First-principles data

yttrium chromium titanium oxide (YCrTiO6) [Cc] by r2SCAN+U → average Bader charge of Y 2.34 e, average Bader charge of Cr 2.21 e, average Bader charge of Ti 2.36 e, average Bader charge of O -1.15 e
intermetallic Ca2Ag4InSn3 [P-4m2] by r2SCAN → average Bader charge of Ca 1.44 e, average Bader charge of Ag -0.56 e, average Bader charge of In 0.15 e, average Bader charge of Sn -0.26 e
intermetallic MnPd4Bi [C2/m] by r2SCAN → average Bader charge of Mn 0.91 e, average Bader charge of Pd -0.35 e, average Bader charge of Bi 0.49 e
rubidium manganese bromide (Rb2MnBr4) [I4/mmm] by r2SCAN+U+rVV10 → average Bader charge of Rb 0.86 e, average Bader charge of Mn 1.36 e, average Bader charge of Br -0.77 e